Calculated properties

1. the aqueous cleavage of the Si-Ge bond of SiH(GeH3)2-GeH3 (a cluster model of SiGe) by HF, 3 further explicit waters, etchant at 1 mol/L, associative path: LC-ωPBE-D3(BJ)/SMD//B3LYP-D4 (remark: this method missed its lab check) complexation free energy at 25 °C (reactant complex minus separated reactants) 27.5 kJ mol⁻¹, Gibbs free energy at 25 °C of adduct intermediate Int1 referenced to the infinitely separated reactants 89.9 kJ mol⁻¹, G_rel of transition state 2 (H transfer and Si–Ge bond rupture, 25 °C, zero at the isolated reactants) 122.6 kJ mol⁻¹, Gibbs energy of the 2nd intermediate with respect to the infinitely separated reactants at 25 °C (bond ruptured, new group attached to the centre) 115.4 kJ mol⁻¹, Gibbs energy ΔG of the post-reactive complex relative to the reactants at infinite separation (25 °C) -22.2 kJ mol⁻¹
2. aq. HO2⁻ oxidation of Si(SiH3)2(OH)-GeH3 (Si-Ge bond, cluster model for SiGe), 3 further explicit waters, etchant at 1 mol/L, multistep oxidation: r²SCAN-D4/SMD//B3LYP-D4 (remark: this method missed its lab check) complexation free energy at 25 °C (reactant complex minus separated reactants) 18.3 kJ mol⁻¹, ΔG of the adduct intermediate with respect to the separate reactants at 25 °C -8.1 kJ mol⁻¹, relative Gibbs energy of TS2 at 25 °C (forming Ge–O, breaking Si–Ge and O–O, transferring H, separated reactants = 0) -16.2 kJ mol⁻¹, Gibbs energy ΔG of the post-reactive complex relative to the reactants at infinite separation (25 °C) -439.6 kJ mol⁻¹
3. wet-etch step in which aqueous H2F3⁻ breaks the Si-O bond of the SiO2 cluster model SiF3-OSi(OH)3, 3 further explicit waters, etchant at 1 mol/L, associative path: ωB97M-V/C-PCM//B3LYP-D4 (remark: this method missed its lab check) complexation free energy at 25 °C (reactant complex minus separated reactants) 9.5 kJ mol⁻¹, relative Gibbs energy of TS1 (Si-F formation, 25 °C, separated reactants taken as zero) 19.9 kJ mol⁻¹, Gibbs free energy at 25 °C of adduct intermediate Int1 referenced to the infinitely separated reactants -12.0 kJ mol⁻¹, ΔG(TS2, Si–F formation + H transfer) vs. separated reactants at 25 °C 11.5 kJ mol⁻¹, Gibbs free energy of the second intermediate (adduct) relative to the separated reactants at 25 °C -13.3 kJ mol⁻¹, Gibbs free energy of the third intermediate (adduct) relative to the separated reactants at 25 °C -22.3 kJ mol⁻¹
4. water-induced Si–F bond scission in the SiH(SiH3)2–F cluster model of post-halogen-etch Si in aqueous media, 3 further explicit waters, in pure water, associative path: ωB97M-V/SMD//B3LYP-D4 (remark: this method missed its lab check) complexation free energy at 25 °C (reactant complex minus separated reactants) 17.2 kJ mol⁻¹, ΔG of the adduct intermediate with respect to the separate reactants at 25 °C 68.8 kJ mol⁻¹, Gibbs energy ΔG of the post-reactive complex relative to the reactants at infinite separation (25 °C) 29.6 kJ mol⁻¹